harmonic transition-state theory on rev-vdW-DF2 predicts that the surface reaction Mo(cyclo[CCHCHCHCHCH])(ads) → Mo(ads) + cyclo[CCHCHCHCHCH](ads) on Mo3Si(110) (Si termination) (remark: this method missed its lab check on barriers; no saddle was found on the path) has a log10(k_f/s⁻¹) at 200 °C of -2.1, a log10(k_f/s⁻¹) at 300 °C of 0.9, a log10(k_f/s⁻¹) at 400 °C of 3.1 and a log10 of the backward rate constant in site⁻¹ s⁻¹ at 300 °C and unit coverages of 12.9.

harmonic transition-state theory on optB88-vdW//rev-vdW-DF2 gives the reaction Ru(PhEt)(chd)* → Ru(cyclo[C(CHCH3)CHCHCHCHCH])(chd)* + H* on Ru(0001) (PhEt: ethylbenzene, chd: 1,3-cyclohexadiene) (remark: the same calculation in rev-vdW-DF2 missed its lab check on barriers) a log10(k_f/s⁻¹) at 200 °C of 10.5, a log10(k_f/s⁻¹) at 300 °C of 11.0, a log10(k_f/s⁻¹) at 400 °C of 11.3, a log10 of the backward rate constant in site⁻¹ s⁻¹ at 300 °C and unit coverages of -11.6 and a log10 γ at 300 °C, γ = reaction probability per gas-surface collision of 0.0.

harmonic transition-state theory on optB88-vdW//rev-vdW-DF2 gives *OSiO → *SiO + *O on RuAl(100) (Al-terminated) (remark: the same calculation in rev-vdW-DF2 missed its lab check on barriers) a log10(k_f/s⁻¹) at 200 °C of -2.2, a log10(k_f/s⁻¹) at 300 °C of 0.3, a log10(k_f/s⁻¹) at 400 °C of 2.1 and a log10 of the backward rate constant in site⁻¹ s⁻¹ at 300 °C and unit coverages of 9.1.

harmonic transition-state theory on RPBE//rev-vdW-DF2 predicts that the reaction SiH2OC(CH3)(CHC(CH3)(O))* → SiHOC(CH3)(CHC(CH3)(O))* + H* on Ni/Si-terminated NiSi(111) (remark: the barrier may be too low, as DFT didn't follow the whole path) has a log10(k_f/s⁻¹) at 200 °C of 9.3, a log10(k_f/s⁻¹) at 300 °C of 9.9, a log10(k_f/s⁻¹) at 400 °C of 10.3 and a log10 of the backward rate constant in site⁻¹ s⁻¹ at 300 °C and unit coverages of 3.2.

harmonic transition-state theory on rev-vdW-DF2 predicts that Ta(NH)Cl4(ads) → Ta(NH)Cl3(ads) + Cl(ads) on ε-TaN(10-11) (N termination) (remark: this method missed its lab check on barriers; a bond is so stretched that an adsorbate may be little more than its pieces; the path may not begin at the reactant's pose) has a log10(k_f/s⁻¹) at 200 °C of 11.8, a log10(k_f/s⁻¹) at 300 °C of 11.9 and a log10(k_f/s⁻¹) at 400 °C of 11.9.

harmonic transition-state theory on optB88-vdW//rev-vdW-DF2 gives Al(CH3)Br(ads) → Al(CH3)(ads) + Br(ads) on Al3Sc(111) with mixed Al/Sc termination (remark: the same calculation in rev-vdW-DF2 missed its lab check on barriers) a log10(k_f/s⁻¹) at 200 °C of 10.9, a log10(k_f/s⁻¹) at 300 °C of 11.2, a log10(k_f/s⁻¹) at 400 °C of 11.4 and a log10 of the backward rate constant in site⁻¹ s⁻¹ at 300 °C and unit coverages of 10.7.

harmonic transition-state theory on optB88-vdW//rev-vdW-DF2 predicts that cleavage of fluorine from surface-bound SiF3CH3, with SiF2CH3 and F both staying adsorbed, on tetragonal WSi2(112) terminated by silicon (remark: the same calculation in rev-vdW-DF2 missed its lab check on barriers) has a log10(k_f/s⁻¹) at 200 °C of 1.3, a log10(k_f/s⁻¹) at 300 °C of 3.2, a log10(k_f/s⁻¹) at 400 °C of 4.5, a log10 of the backward rate constant in site⁻¹ s⁻¹ at 300 °C and unit coverages of -3.7 and a log10 γ at 300 °C, γ = reaction probability per gas-surface collision of -9.3.

harmonic transition-state theory on r2SCAN+rVV10//rev-vdW-DF2 gives MoO(NH2)Cl3* decomposition to MoO(NH2)Cl2* + Cl* over Mo/N-terminated β-Mo2N(001) (remark: the same calculation in rev-vdW-DF2 missed its lab check on barriers) a log10(k_f/s⁻¹) at 200 °C of 11.2, a log10(k_f/s⁻¹) at 300 °C of 11.5, a log10(k_f/s⁻¹) at 400 °C of 11.7 and a log10 of the backward rate constant in site⁻¹ s⁻¹ at 300 °C and unit coverages of 3.8.

harmonic transition-state theory on rev-vdW-DF2 gives PF2(ads) → PF(ads) + F(ads) on RhAl(110) with mixed Al/Rh termination (remark: this method missed its lab check on barriers; the saddle has no imaginary mode on a rigid slab) a log10(k_f/s⁻¹) at 200 °C of 9.8, a log10(k_f/s⁻¹) at 300 °C of 10.4, a log10(k_f/s⁻¹) at 400 °C of 10.8 and a log10 of the backward rate constant in site⁻¹ s⁻¹ at 300 °C and unit coverages of 9.5.

harmonic transition-state theory on r2SCAN+rVV10//rev-vdW-DF2 predicts that Al(C2H5)3Br(ads) → Al(C2H5)3(ads) + Br(ads) on Al-terminated γ-TiAl(110) (remark: the same calculation in rev-vdW-DF2 missed its lab check on barriers; the slab's lower magnetic state isn't used) has a log10(k_f/s⁻¹) at 200 °C of 7.5, a log10(k_f/s⁻¹) at 300 °C of 8.5, a log10(k_f/s⁻¹) at 400 °C of 9.2 and a log10 of the backward rate constant in site⁻¹ s⁻¹ at 300 °C and unit coverages of 7.4.

harmonic transition-state theory on r2SCAN+rVV10//rev-vdW-DF2 gives the reaction CH3C(CH2)NCHC* → CH3C(CH)NCHC* + H* on Si-terminated CoSi2(111) (remark: the same calculation in rev-vdW-DF2 missed its lab check on barriers) a log10(k_f/s⁻¹) at 200 °C of 11.4, a log10(k_f/s⁻¹) at 300 °C of 11.8, a log10(k_f/s⁻¹) at 400 °C of 12.0 and a log10 of the backward rate constant in site⁻¹ s⁻¹ at 300 °C and unit coverages of 7.3.

harmonic transition-state theory on RPBE//rev-vdW-DF2 predicts that CH3CHC(ads) → CH3CC(ads) + H(ads) on CoAl(110) with mixed Al/Co termination has a log10(k_f/s⁻¹) at 200 °C of 6.5, a log10(k_f/s⁻¹) at 300 °C of 7.8, a log10(k_f/s⁻¹) at 400 °C of 8.7 and a log10 of the backward rate constant in site⁻¹ s⁻¹ at 300 °C and unit coverages of 5.1.

harmonic transition-state theory on rev-vdW-DF2 gives the elementary step CH3C* + * → CH2C* + H* on Mo(110) (remark: this method missed its lab check on barriers) a log10(k_f/s⁻¹) at 200 °C of 8.0, a log10(k_f/s⁻¹) at 300 °C of 8.7, a log10(k_f/s⁻¹) at 400 °C of 9.3 and a log10 of the backward rate constant in site⁻¹ s⁻¹ at 300 °C and unit coverages of 7.1.

harmonic transition-state theory on r2SCAN+rVV10//rev-vdW-DF2 predicts that CHCHCH* → C2H2* + CH* on Si-terminated PtSi(011) (b < a < c) (remark: the same calculation in rev-vdW-DF2 missed its lab check on barriers; the surface itself rearranges) has a log10(k_f/s⁻¹) at 200 °C of -13.9, a log10(k_f/s⁻¹) at 300 °C of -9.2, a log10(k_f/s⁻¹) at 400 °C of -5.8 and a log10 of the backward rate constant in site⁻¹ s⁻¹ at 300 °C and unit coverages of 1.6.

harmonic transition-state theory on optB88-vdW//rev-vdW-DF2 gives SiHF* dissociation to SiH* and F* on Mo/Si-terminated t-MoSi2(110) (remark: the same calculation in rev-vdW-DF2 missed its lab check on barriers) a log10(k_f/s⁻¹) at 200 °C of 4.7, a log10(k_f/s⁻¹) at 300 °C of 6.2, a log10(k_f/s⁻¹) at 400 °C of 7.2 and a log10 of the backward rate constant in site⁻¹ s⁻¹ at 300 °C and unit coverages of 7.7.

harmonic transition-state theory on r2SCAN+rVV10//rev-vdW-DF2 gives CCN* → CN* + C* on Rh(111) (remark: the same calculation in rev-vdW-DF2 missed its lab check on barriers; the slab's lower magnetic state isn't used) a log10(k_f/s⁻¹) at 200 °C of 1.7, a log10(k_f/s⁻¹) at 300 °C of 3.6, a log10(k_f/s⁻¹) at 400 °C of 4.9 and a log10 of the backward rate constant in site⁻¹ s⁻¹ at 300 °C and unit coverages of 0.2.

harmonic transition-state theory on optB88-vdW//rev-vdW-DF2 gives the reaction Ru(acac)(CO)2* → Ru(CO)2* + acac* on Ru/Si-terminated CsCl-type RuSi(110) (acac: acetylacetonate) (remark: the same calculation in rev-vdW-DF2 missed its lab check on barriers; the saddle is mainly another motion than the bond's breaking) a log10(k_f/s⁻¹) at 200 °C of -1.7, a log10(k_f/s⁻¹) at 300 °C of 0.9, a log10(k_f/s⁻¹) at 400 °C of 2.7 and a log10 of the backward rate constant in site⁻¹ s⁻¹ at 300 °C and unit coverages of 3.8.

harmonic transition-state theory on optB88-vdW//rev-vdW-DF2 gives TiCl(ads) + H(ads) → Ti(ads) + HCl(ads) on Al-terminated Al3Ti(110) (remark: the same calculation in rev-vdW-DF2 missed its lab check on barriers; a lower minimum lies just before the saddle) a log10 of the forward rate coefficient in s⁻¹ per surface site at 200 °C, for unit coverages of the reactants of -11.0, a log10 of the forward rate coefficient in s⁻¹ per surface site at 300 °C, for unit coverages of the reactants of -6.7 and a log10 of the forward rate coefficient in s⁻¹ per surface site at 400 °C, for unit coverages of the reactants of -3.7.

harmonic transition-state theory on r2SCAN+rVV10//rev-vdW-DF2 gives the reaction AlClF* → AlCl* + F* on Al/Ni-terminated NiAl(110) (remark: the same calculation in rev-vdW-DF2 missed its lab check on barriers) a log10(k_f/s⁻¹) at 200 °C of 3.4, a log10(k_f/s⁻¹) at 300 °C of 5.1, a log10(k_f/s⁻¹) at 400 °C of 6.3 and a log10 of the backward rate constant in site⁻¹ s⁻¹ at 300 °C and unit coverages of 12.1.

harmonic transition-state theory on rev-vdW-DF2 gives CHCO(a) → CH(a) + CO(a) on the iridium (111) surface (remark: this method missed its lab check on barriers) a log10(k_f/s⁻¹) at 200 °C of 9.4, a log10(k_f/s⁻¹) at 300 °C of 10.1, a log10(k_f/s⁻¹) at 400 °C of 10.6 and a log10 of the backward rate constant in site⁻¹ s⁻¹ at 300 °C and unit coverages of -2.0.

harmonic transition-state theory on r2SCAN+rVV10//rev-vdW-DF2 predicts that Ir(CH2CHCH2)2(ads) → Ir(CH2CHCH2)(ads) + CH2CHCH2(ads) on mixed-terminated (Al/Ir) IrAl(110) (remark: the same calculation in rev-vdW-DF2 missed its lab check on barriers; a bond is so stretched that an adsorbate may be little more than its pieces; no saddle, and the path may rise further) has a log10(k_f/s⁻¹) at 200 °C of 7.7, a log10(k_f/s⁻¹) at 300 °C of 8.6 and a log10(k_f/s⁻¹) at 400 °C of 9.2.

harmonic transition-state theory on r2SCAN+rVV10//rev-vdW-DF2 gives NO* → N* + O* on the Si-terminated (011) facet of RhSi (MnP structure type, axes b < a < c) (remark: the same calculation in rev-vdW-DF2 missed its lab check on barriers) a log10(k_f/s⁻¹) at 200 °C of 9.3, a log10(k_f/s⁻¹) at 300 °C of 10.0, a log10(k_f/s⁻¹) at 400 °C of 10.5 and a log10 of the backward rate constant in site⁻¹ s⁻¹ at 300 °C and unit coverages of -0.9.

harmonic transition-state theory on r2SCAN+rVV10//rev-vdW-DF2 gives the reaction chain-C6* → 2 CCC* on Si-terminated C54-TiSi2(111) (chain-C6: a chain of bare carbon atoms) (remark: the same calculation in rev-vdW-DF2 missed its lab check on barriers; the surface itself rearranges; a much lower path may exist) a log10(k_f/s⁻¹) at 200 °C of -4.1, a log10(k_f/s⁻¹) at 300 °C of -0.9, a log10(k_f/s⁻¹) at 400 °C of 1.3 and a log10 of the backward rate constant in site⁻¹ s⁻¹ at 300 °C and unit coverages of -0.1.

harmonic transition-state theory on RPBE//rev-vdW-DF2 predicts that the reaction CH3CH2CH2* → CH3CHCH2* + H* on Si-terminated IrSi(011) (axes b < a < c) has a log10(k_f/s⁻¹) at 200 °C of 2.0, a log10(k_f/s⁻¹) at 300 °C of 3.9, a log10(k_f/s⁻¹) at 400 °C of 5.3 and a log10 of the backward rate constant in site⁻¹ s⁻¹ at 300 °C and unit coverages of 10.0.